| compound | symmetry | method | permittivity at 633 nm (ε1) | permittivity at 633 nm (ε2) |
|---|---|---|---|---|
| LiCaPb | P-6m2 | r²SCAN | 5.6 | 13 |